Simulation summary

ωB97M-V/SMD//B3LYP-D4 predicts that the aqueous cleavage of the Ge-Ge bond of Ge(GeH3)(OH)2-GeH3 (a cluster model of germanium) by two HF (3 further explicit waters, etchant at 1 mol/L, its parts already together, associative path) (remark: this method missed its lab check; the change with temperature is unreliable; a lower path may exist; ωB97M-V's barriers for Ge and SiGe are far above those from measured etch rates) has a maximum Gibbs energy rise from the reactants or any minimum to a later transition state at 80 °C of 155.5 kJ/mol and a log10 k (Eyring, per bond, k in s⁻¹, 80 °C, 1 M preassociated etchant) of -10.1.

ωB97M-V/SMD//B3LYP-D4 gives the aqueous oxidation of the Si-H bond of Si(OH)-H on an edge of a ten-atom cage cut from silicon and capped with H, as on a (100) face (a cluster model of silicon) by HO2⁻ (3 further explicit waters, etchant at 1 mol/L, multistep oxidation) (remark: this method missed its lab check; the change with temperature is unreliable; probably too high, as this functional overestimates saddles with a long O-O bond) a maximum Gibbs energy rise from the reactants or any minimum to a later transition state at 80 °C of 61.6 kJ/mol and a log10(k_Eyring/s⁻¹) per bond at 80 °C with 1 mol/L etchant of 3.8.